{"compound": "CoGa2", "space_group": "P4/mmm", "method": "rev-vdW-DF2", "θD from elastic constants [K]": 402.3}
{"compound": "Au2RhSc", "space_group": "P4/mmm, #123", "method": "r²SCAN", "formation energy from the elements [eV atom⁻¹]": -0.7}
{"compound": "AuCuGa2Se4", "space_group": "I-42m, #121", "method": "r²SCAN", "volume per atom [A^3/atom]": 23}
{"compound": "1T-PdSe2", "system": "+1.5% [0001]/[1-100] shear strain", "method": "GGA-PBEsol", "mean density of states in a window of roughly ±0.2 eV centred on EF [states/eV per atom]": 0.402, "average electron speed at the Fermi level [10⁵ m/s]": 5.779, "total energy per atom referenced to zero strain [meV per atom]": 0.203, "shearing stress (τ) [GPa]": 0.294}